compound  symmetry  method  electron effective mass [m_e]
BaCdH2O2F2  Pm  r²SCAN+D3(BJ)-ATM  0.47
GaAl4Sb5  I-4m2  PBEsol  0.12
Ba2BN2I  R-3m  r2SCAN  0.40
Mg2Cd2SSe2Te  Amm2  TM  0.17
Rb3VSe4  I-43m  r2SCAN  1.20
InPCl6  P312  BEEF-vdW  0.90
MgCdSi2P4  I-4  LDA  0.41
In2Ga2BN5  I-4m2  PBEsol  0.12